## Ga₂Pd₂ScCa (space group P-3m1, no. 164)
r2SCAN meta-GGA results
remark: metallic, and in good metals electrons carry most of the heat
bulk over shear modulus: 2.71
longitudinal sound speed: 4.30 km/s
transverse sound speed: 2.14 km/s
mean sound speed: 2.40 km/s
Debye temperature: 266 K
minimum lattice thermal conductivity: 0.66 W/(m K)